First-principles data

tetragonal YCo2Ge2 in I4/mmm, #139, (103) surface, top layer Co, then Ge by DFT-r2SCAN → surface energy per unit area 1.3 J/m²
vacancy-ordered double perovskite Cs2SnCl6 in Fm-3m, #225, (331) surface, top layer 2 Cl, then CsCl by r2SCAN+rVV10 → occupied surface-state energy relative to the VBM 0.24 eV, directionally averaged tensile surface stress 0.0 N/m